First-principles data

Q: What does r²SCAN give for Sc7Ge2Te2 [C2/m] (remark: the magnetic order is undecided)?
A: The net magnetization is 0.13 μB/atom.

Task: estimate the GGA-PBEsol result for Cu$_3$Se$_2$ [P$\bar{4}$2$_1$m].
Answer: net magnetization 0.00 μB/atom

Q: What does r2SCAN+rVV10 give for YBiTe$_3$ [R3m]?
A: The net magnetization is 0.00 μB/atom.

Q: What does r2SCAN+rVV10 give for Ni(NH$_3$)$_2$C$_2$O$_4$ [C2/c]?
A: The net magnetization is 0.00 μB/atom.